Computed values

DFT (r2SCAN) run on Hf₂Zr₂Tl₂C₃ (space group P-3m1, #164), (0001) face finished: WF = 4.4 eV
DFT (r2SCAN) run on Co₃Si (space group P6₃/mmc, #194), (10-10) face finished: WF = 4.7 eV
r²SCAN+rVV10 run on Li₂Mg₃BeIn₂Te₈ (space group P1, #1) finished: shear modulus of elasticity = 14 GPa, Young's modulus (Y) = 37 GPa
a search for hops corrected in HSE06 (with a learned potential, which alone relaxed some or all structures) run on Mg₆Ge₉N₁₆ (space group P1, #1), ion: Cu, by: interstitial, directions: 1 finished: HSE06 diffusion barrier for interstitial copper along the most favourable path = 4.65 eV